Mg on Ac's site in AcSF [P4/nmm] was studied in r²SCAN with HSE06 band edges (remark: further charges may be stable), where its unpaired electrons (charge 0) equals 1 and its unpaired electrons (charge -1) equals 0.00.